Computed values

When rhombohedral Hf2TaCN (No. 160) is calculated with PET-MAD-S 1.6 (machine-learned potential), the Voigt–Reuss–Hill shear modulus is 115.3 GPa, the Hill-averaged Young's modulus is 289.4 GPa, the elastic modulus C11 is 366.7 GPa, the elastic modulus C12 is 101.8 GPa, the elastic modulus C13 is 116.5 GPa and the elastic modulus C33 is 368.3 GPa.
When tetragonal Ta8Au (No. 139) is calculated with EAM (force field), the Voigt–Reuss–Hill shear modulus is 60.97 GPa, the Hill-averaged Young's modulus is 164.1 GPa, the elastic modulus C11 is 236.1 GPa, the elastic modulus C12 is 150.1 GPa, the elastic modulus C13 is 146.9 GPa and the elastic modulus C33 is 233.6 GPa.
We ran EAM (force field) on TiPd7 (Fm-3m) and found that its Voigt–Reuss–Hill shear modulus is 39.81 GPa, its Hill-averaged Young's modulus is 110.5 GPa, its elastic modulus C11 is 193.0 GPa, its elastic modulus C12 is 150.3 GPa, its elastic modulus C44 is 60.33 GPa and its νH is 0.388.
When Sn2Ge7Si (P1) is calculated with MACE-MPA-0 (machine-learned potential), the Voigt–Reuss–Hill shear modulus is 30.05 GPa, the Hill-averaged Young's modulus is 77.53 GPa, the highest zone-center phonon frequency of the computed cell is 313.7 cm-1, the mixing energy relative to Ge9Si and Sn9Si in the I-4 structure is 30.80 meV/atom, the νH is 0.290 and the empirically predicted hardness HV is 4.538 GPa.